compound & case & functional & remark & result \\
\hline
gaseous Ge(OMe)⁻ & triplet, anion of: methoxogermanium & r2SCAN-D4//ωB97X-D3(BJ) & the singlet is spin-contaminated, so the true gap is probably about twice this & electronic energy of the singlet state with respect to the triplet state 0.18 eV \\
bare Ru(0001) & reaction Hhfac → C5HF6O2* + H* (by C-H scission; Hhfac = hexafluoroacetylacetone (enol)), 1.01 nm² cell & rev-vdW-DF2//r2SCAN+rVV10 & r2SCAN+rVV10 missed its lab check on barriers & activation barrier from the adsorbed state 0.69 eV; energy of the transition state with respect to the separated reactants -1.52 eV \\